aqueous [Pd(HSO4)(H2O)3]⁺, square planar, singlet, ligand bound by 1 sulfuryl O, protonated at sulfuryl O; ligand, in any protonation state: sulfate; ωB97M-V/SMD//B3LYP-D4 with no outer waters; Pd partial atomic charge (IAO): 1.07 e; intrinsic atomic orbital charge on the hydrogen sulfate ligand: -0.68 e; average intrinsic atomic orbital (IAO) charge per coordinated water molecule: 0.20 e; IAO charge on the most positive H: 0.455 e
Ti (titanium) (No. 194), Ru hopping between interstitial positions; PBEsol on r²SCAN geometries (remark: the same calculation in r2SCAN missed its lab check); energy of the highest transition state relative to the substitutional impurity: 1.57 eV
interstitial O near the a-HfO2/a-InGa3Zn2O8 interface, 1.0 Å from interface 2 inside amorphous InGa3Zn2O8, coordinated by 1 Hf + 1 In + 2 O in the +2 charge state and by 2 Hf + 1 In in the -2 state; HISS (remark: one site in one model; the defect moves or rebonds away from this site; the same calculation in HSE06 missed its lab check); effective correlation energy U_eff at charge state 0: 2.04 eV
ReF6 + CH3CH(CH3)OH → Re(CH3CH(CH3)O)F5 + HF (protonolysis, gas phase); ωB97M-V//ωB97X-D3(BJ) (remark: this method missed its lab check on activation energies; strong spin-orbit coupling is left out); ΔH‡ (298 K, doublet path, vs. separated reactants): 27.7 kJ mol⁻¹